Calculated properties

formula  symmetry  system  theory  result
LiPo4Te3  #71  -  r2SCAN+rVV10  D_calc 7.64 g/cm^3; decomposition energy (negative if stable) 64 meV atom⁻¹; cohesive energy 2.52 eV/atom; DOS at EF 0.45 per eV per atom
AuLiGe  #194  -  PBEsol with the coupling to phonons  electronic specific heat coefficient γ 3.32 mJ/(mol K²)
IrSc2Ba3O9  #164  -  derived from Berry phases for the Born charges (r2SCAN)  maximum principal-axis Born charge Z* for Sc 6.32 e
Ti3MoN4  Pm-3m  -  r²SCAN  formation enthalpy -1.50 eV/atom
AgNa5P2  #31  -  r²SCAN  K0 29 GPa
FeMn3 (010)  #47  -  r²SCAN  E_surf 1.84 J m⁻²
SnLaPb2NaSe5 (100)  #1  -  r²SCAN  E_surf 0.27 J m⁻²
BiSnZnNa  #19  -  r²SCAN  formation enthalpy -0.17 eV/atom
MoSeS  #186  carriers: holes  a model fitted to full electron-phonon transport (PBEsol, on bands fitted to HSE06's, with spin-orbit coupling)  p-type PF_max (averaged over directions, model fitted to full electron-phonon matrix elements) 29 μW/(cm K²)
Ru3CoSb9Te3  #146  -  r²SCAN  formation enthalpy -0.26 eV/atom
Ni7Co3  #12  -  r²SCAN  atomic volume 10.6 A^3/atom
Os2CaO6  #162  temperature: 300, grain: 50  Boltzmann equation in PET-MAD, on a structure that the potential relaxed and DFT didn't  coherence (tunnelling) conductivity normalised to total κL at 300 K (BTE, MLIP force constants) 2.77 %; τ_4ph⁻¹/τ_tot⁻¹ for heat-carrying phonons at T = 300 K (machine-learned potential, Boltzmann equation) 6.8 %; phonon mean free path at 50% cumulative lattice thermal conductivity at 300 K (BTE, machine-learning potential) 19.6 nm; lattice thermal conductivity along the a axis at 300 K from the Boltzmann transport equation with a machine learning interatomic potential 8.55 W/m·K; lattice contribution to the thermal conductivity along b at 300 K (Boltzmann transport, ML interatomic potential) 8.55 W/m·K; lattice contribution to the c-axis thermal conductivity at 300 K from Boltzmann transport theory with a machine learning potential (MLP) 3.00 W/m·K
Ra2HfTiO6  Fm-3m  start: HSE06, carriers: holes  G0W0@HSE06  minimum directional hole effective mass (G₀W₀) 1.37 m0; maximum directional hole effective mass (G₀W₀) 1.37 m0; assured DOS mass md* for holes from G₀W₀ 1.93 m0; p-type Fermi surface complexity factor Nv*K* from G0W0 1.7; assured Fermi surface complexity factor for holes from G0W0 1.7
Ti3O5  Cc  -  r2SCAN+U  maximum atomic magnetic moment μ_max 0.68 μ_B; net magnetization 0.00 T; energy change from FM to the most stable non-FM ordering -5 meV per magnetic atom
Cs7Cu7O16 (001)  #2  -  r2SCAN+U  E_surf 0.15 J m⁻²
InKOS  #24  -  r²SCAN  K0 34 GPa